{"compound": "CeSi", "space_group": "Pnma", "system": "+1.6% uniaxial strain along [010], other dimensions held", "method": "PBEsol", "mean distance to the nearest neighbour [Å]": 2.742, "shortest distance from Ce to its first shell of neighbours [Å]": 3.009, "longest distance from Ce to its first shell of neighbours [Å]": 3.162}
{"compound": "Ti3Al", "space_group": "P63/mmc", "method": "HSE06", "formation energy [eV/atom]": -0.30, "experiment": "formation enthalpy -100.4 kJ/mol (300 K)"}